DFT results

When the gas-phase dissociation In(Me-amd) → In + Me-amd (Me-amd: N,N'-dimethylacetamidinato) is calculated with r2SCAN-D4//ωB97X-D3(BJ) (remark: not checked against measurements), the energy required to break the bond at T = 0 K is 3.12 eV.
When Rh (fcc) sigma-9 (114)[1-10] symmetric tilt boundary containing H (one solute atom per 1.23 nm²) is calculated with RPBE (remark: only its sign in r2SCAN was checked against measurements; the fracture surfaces are metastable), the ΔW_sep per solute atom (Rice-Wang), as-cleaved solute site, negative for embrittlement is -0.61 eV.
When wz-AlN with a cation-site Ga concentration of 50% (stress-free, one quasi-random Al24Ga24N48 cell, uniform polarization reversal through the layered hexagonal structure) is calculated with HSE06 on r2SCAN+rVV10 geometries (remark: not checked against measurements), the ferroelectric switching energy barrier is 393.9 meV per formula unit.
We ran transition-state theory on rev-vdW-DF2//r2SCAN+rVV10 on the reaction N-H* + MoCl5 → N-MoCl4* + HCl at a full inhibitor layer of 1,2,4-triazole (bound by triazole + NH2* → C2H2N3* + NH3; 3.4 per nm²), less one molecule per cell, on amorphous Si3N4 film surface with NH2 and NH site densities of 4.3 and 4.3 nm⁻², respectively (1.16 nm² cell, gas at 10 Pa) (remark: not checked against measurements; an unconfirmed saddle; its edge-sharing tetrahedra may be unusually reactive; one patch of a glass that a learned potential made; the slab has a lower form; with estimated vibrations) and found that its log10(net TOF / s⁻¹) at 250 °C, without competing reactions is -2.0, its log10(net TOF / s⁻¹) at 400 °C, without competing reactions is -1.6 and its log10(net TOF / s⁻¹) at 550 °C, without competing reactions is -1.5.